Computed values

With r2SCAN, we obtain for tetragonal Ho₃HfRh₄ [No. 123] a shear modulus of 37 GPa and a Young's modulus of 101 GPa.
Calculations on interstitial Mn in ZnBeGe2N4 [I-4] with r2SCAN yield a volume that one added Mn atom takes up of 19.9 Å³ and a change of the cell's net moment with one Mn atom added of 3 μB.
Calculations on GdCu4Hg [F-43m] with r2SCAN yield a shear modulus of 50 GPa and a Young's modulus of 131 GPa.
Calculations on cubic CaGeF₆ [No. 225] with HSE06 yield a computed least direct gap of 8.82 eV.